Simulation summary

## amorphous TaN with one Ta atom replaced by Zn, site average
r2SCAN meta-GGA results
remark: a learned potential made the glass
Bader effective charge of Zn, positive for electron loss: 0.77 e
volume of the Bader basin of Zn: 10.9 Å3
magnetic moment of Zn: 0.0 μ_B
minimum interatomic distance to Zn: 2.00 angstrom

## wurtzite OZn, Se-for-O substitution (Se_O), charge +2, atom: Zn with 4 O at 1.91 to 2.18 Å, 1 Se at 2.61 Å and 2 Zn at 2.72 Å, 2.6 Å from the defect
r2SCAN meta-GGA results
QTAIM atomic charge of Zn in the ground state: 1.25 e
Δq_Bader(Zn) relative to the pristine bulk: -0.02 e